First-principles data

With ωB97M-V/SMD//B3LYP-D4, we obtain for the aqueous reaction of H3PO4 with SiF3–N(SiH3)2 (a molecular model of silicon nitride) to cleave the Si–N linkage (6 additional explicit H₂O, etchant at 1 mol L⁻¹, associative reaction path) (remark: this method missed its lab check) a ΔG of the product complex vs. separated reactants (25 °C) of -7.6 kJ/mol.
With HSE06, we obtain for Mn_{Hf} in HfSiO4 (space group I41/amd) (charge 0, spin 3/2, about C2v symmetry, nucleus: O with 1 Si at 1.60 Å and 1 Hf at 2.00 Å, 2.81 Å from the atom with the most spin, mean of 2 alike) a ¹⁷O A-tensor eigenvalue of smallest magnitude of -0.38 MHz, a ¹⁷O HFC principal value A_ii (second largest in magnitude) of -0.42 MHz, a largest-magnitude principal value of the ¹⁷O hyperfine tensor of -3.94 MHz and a core contribution to the ¹⁷O Fermi contact term of 0.55 MHz.